Calculated properties

PBE0-D3(BJ) predicts that the gas-phase reaction WO2I2 + H2 → WO2HI + HI (remark: not checked against measurements) has an activation enthalpy at 298 K (one step, from separated reactants) of 133.9 kJ/mol and an activation entropy at 298 K and 1 bar (one step, from separated reactants) of -112 J/(mol K). ωB97M(2)//ωB97M-V gives the gas-phase reaction Ag(OEt) → Ag(OH) + C2H4 (remark: not checked against measurements; the program warned about an electronic state) an activation enthalpy at 298 K (one step) of 209.4 kJ/mol. PW6B95-D3(BJ)//ωB97X-D3(BJ) predicts that the bimolecular gas-phase abstraction step SiH3 + MoO2F2 → SiH3F + MoO2F (remark: the same calculation in ωB97M-V missed its lab check on activation energies; a far lower saddle may exist) has an activation enthalpy at 298 K (from separated reactants, doublet path) of -18.6 kJ/mol. r2SCAN-D4//ωB97X-D3(BJ) gives the gas-phase ligand exchange Ir(MeCp)(cod) + Al(CH3)3 → Ir(CH3)(cod) + Al(MeCp)(CH3)2 (cod: 1,5-cyclooctadiene) (remark: not checked against measurements; the saddle lies below the separated products; part of the path wasn't followed, so the barrier may be higher) an activation enthalpy at 298 K (from separated reactants, singlet path) of 16.8 kJ/mol.